First-principles data

With harmonic transition-state theory on rev-vdW-DF2, we obtain for the reaction AlI3* → AlI2* + I* on Al-terminated Al3Ti(110) precovered with 17.9 Ti per nm² (1.4 nm² cell) (remark: this method missed its lab check on clean surfaces' barriers; the surface itself rearranges; the program warned about an electronic state; an adsorbate has partly split; it may split as it lands; the saddle is mainly another motion than the bond's breaking; may be too fast, as any rise to the separated fragments isn't counted; further bonds break past the saddle) a log10 of the forward rate constant in s⁻¹ (200 °C) of 12.1, a log10 of the forward rate constant in s⁻¹ (300 °C) of 12.2 and a log10 of the forward rate constant in s⁻¹ (400 °C) of 12.2.
With harmonic transition-state theory on rev-vdW-DF2, we obtain for the surface reaction Co(CH2CHCH2)(CO)3* → Co(CH2CHCH)(CO)3* + H* on CoSi (100), Co/Si-terminated, carrying 15.4 H per nm² beforehand (periodic surface cell of 1.56 square nanometres) (remark: this method missed its lab check on clean surfaces' barriers; an adsorbed state may be short-lived; may be too fast, as any rise to the separated fragments isn't counted) a log10 of the forward rate constant in s⁻¹ (200 °C) of 6.5, a log10 of the forward rate constant in s⁻¹ (300 °C) of 7.7 and a log10 of the forward rate constant in s⁻¹ (400 °C) of 8.6.
Calculations on HCl* → Cl* + H* on RhAl(110) (Al/Rh-terminated) with 6.9 Cl/nm² preadsorbed (periodic surface cell of 1.01 square nanometres) with harmonic transition-state theory on r2SCAN+rVV10//rev-vdW-DF2 (remark: the same calculation in rev-vdW-DF2 missed its lab check on clean surfaces' barriers; an adsorbed state may be short-lived) yield a log10 of the forward rate constant in s⁻¹ (200 °C) of 10.4, a log10 of the forward rate constant in s⁻¹ (300 °C) of 10.9 and a log10 of the forward rate constant in s⁻¹ (400 °C) of 11.2.
With harmonic transition-state theory on RPBE//rev-vdW-DF2, we obtain for the reaction CH2C(O)CHCHCHCH* + O* → CH2C(O)CHCHCHC* + OH* on Pt(111) a log10 of the forward rate constant in s⁻¹ (200 °C, per site at unit coverages) of -3.5, a log10 of the forward rate constant in s⁻¹ (300 °C, per site at unit coverages) of -0.6, a log10 of the forward rate constant in s⁻¹ (400 °C, per site at unit coverages) of 1.4 and a log10 of the backward rate constant in s⁻¹ (300 °C, per site at unit coverages) of 1.7.
Calculations on the reaction Hf(HN(CH3)2)(N(CH3)2)2Cp(NH)* → Hf(N(CH3)2)2Cp(NH)* + HN(CH3)2* on Hf/N-terminated HfN(100) with harmonic transition-state theory on optB88-vdW//rev-vdW-DF2 (remark: the same calculation in rev-vdW-DF2 missed its lab check on barriers; the barrier may be far too high, as the path may not begin at the reactant's lowest pose; no saddle, as the path falls straight to the products) yield a log10 of the forward rate constant in s⁻¹ (200 °C) of 3.1, a log10 of the forward rate constant in s⁻¹ (300 °C) of 4.6, a log10 of the forward rate constant in s⁻¹ (400 °C) of 5.7 and a log10 of the backward rate constant in s⁻¹ (300 °C, per site at unit coverages) of -1.3.
Calculations on the reaction NiCp(NO)* → Ni(Cp)* + NO* on Ni-terminated δ-Ni2Si(100) (axes b < a < c) precovered with 13.4 Si per nm² (1.05 nm² cell) with harmonic transition-state theory on rev-vdW-DF2 (remark: this method missed its lab check on clean surfaces' barriers; an adsorbed state may be short-lived; may be too fast, as any rise to the separated fragments isn't counted) yield a log10 of the forward rate constant in s⁻¹ (200 °C) of 6.3, a log10 of the forward rate constant in s⁻¹ (300 °C) of 7.5 and a log10 of the forward rate constant in s⁻¹ (400 °C) of 8.3.
With harmonic transition-state theory on optB88-vdW//rev-vdW-DF2, we obtain for the reaction AlH2(N(CH3)3)* → AlH(N(CH3)3)* + H* on Al/Cu-terminated η2-CuAl(001) (axes b < c < a) (remark: the same calculation in rev-vdW-DF2 missed its lab check on barriers) a log10 of the forward rate constant in s⁻¹ (200 °C) of 6.5, a log10 of the forward rate constant in s⁻¹ (300 °C) of 7.7, a log10 of the forward rate constant in s⁻¹ (400 °C) of 8.6 and a log10 of the backward rate constant in s⁻¹ (300 °C, per site at unit coverages) of 8.3.
With harmonic transition-state theory on optB88-vdW//rev-vdW-DF2, we obtain for the surface reaction CH3CH2OH* → CH3CH2O* + H* on the (111) face of rhodium at an initial methylcyclopentadienyl (MeCp) coverage of 1.9 nm⁻² (periodic surface cell of 1.57 square nanometres) (remark: the same calculation in rev-vdW-DF2 missed its lab check on clean surfaces' barriers) a log10 of the forward rate constant in s⁻¹ (200 °C) of 7.7, a log10 of the forward rate constant in s⁻¹ (300 °C) of 8.6, a log10 of the forward rate constant in s⁻¹ (400 °C) of 9.2 and a log10 of the backward rate constant in s⁻¹ (300 °C, per site at unit coverages) of 7.3.
Calculations on the reaction Co(CO)3(NO)* → Co(CO)2(NO)* + CO* on Al/Co-terminated CoAl(110) precovered with 4.4 CH3 per nm² (periodic surface cell of 0.91 square nanometres) with harmonic transition-state theory on r2SCAN+rVV10//rev-vdW-DF2 (remark: the same calculation in rev-vdW-DF2 missed its lab check on clean surfaces' barriers; the layer rearranges into a higher form than its reference, and a lower one may exist; the saddle has no imaginary mode on a rigid slab; the slab's lower magnetic state isn't used; may be too fast, as any rise to the separated fragments isn't counted; further bonds break past the saddle) yield a log10 of the forward rate constant in s⁻¹ (200 °C) of 12.4, a log10 of the forward rate constant in s⁻¹ (300 °C) of 12.4 and a log10 of the forward rate constant in s⁻¹ (400 °C) of 12.4.
With harmonic transition-state theory on RPBE//rev-vdW-DF2, we obtain for the reaction Ti(CH3)2(NH3)Cp2* → Ti(CH3)(NH3)Cp2* + CH3* on N/Ti-terminated TiN(100) a log10 of the forward rate constant in s⁻¹ (200 °C) of 6.3, a log10 of the forward rate constant in s⁻¹ (300 °C) of 7.6, a log10 of the forward rate constant in s⁻¹ (400 °C) of 8.5 and a log10 of the backward rate constant in s⁻¹ (300 °C, per site at unit coverages) of 1.2.
Calculations on the reaction Mo(EtCp)* + O* → Mo* + cyclo[C(CH2CH3)(O)CHCHCHCH]* on Mo(110) with harmonic transition-state theory on r2SCAN+rVV10//rev-vdW-DF2 (remark: the same calculation in rev-vdW-DF2 missed its lab check on barriers; an adsorbate's ring lies on the surface, and has nearly left its metal; a lower path, on which other bonds change too, may exist) yield a log10 of the forward rate constant in s⁻¹ (200 °C, per site at unit coverages) of -17.4, a log10 of the forward rate constant in s⁻¹ (300 °C, per site at unit coverages) of -12.0 and a log10 of the forward rate constant in s⁻¹ (400 °C, per site at unit coverages) of -8.2.
With harmonic transition-state theory on rev-vdW-DF2, we obtain for the reaction AlCl3* → AlCl2* + Cl* on Al-terminated θ-CuAl2(001) precovered with 2.2 acac per nm² (1.83 nm² cell, acac: acetylacetonate) (remark: this method missed its lab check on clean surfaces' barriers; the surface itself rearranges; the layer rearranges into a lower form than its reference; the saddle has no imaginary mode on a rigid slab; counts from the reactant's rearranged layer; the top may be too high, as its layer is in a higher form than the reactant's; may be too fast, as any rise to the separated fragments isn't counted) a log10 of the forward rate constant in s⁻¹ (200 °C) of 7.5, a log10 of the forward rate constant in s⁻¹ (300 °C) of 8.3 and a log10 of the forward rate constant in s⁻¹ (400 °C) of 8.8.